Computed values

## zircon-type HfSiO₄, defect pair of a boron atom occupying a silicon lattice site and a phosphorus atom occupying a silicon lattice site, q = 0, point group Cs
HSE06 at r2SCAN's lattice results
average distance between the defect P atom and 4 neighboring O atoms: 1.538 angstrom
average distance between the defect B atom and 4 neighboring O atoms: 1.509 angstrom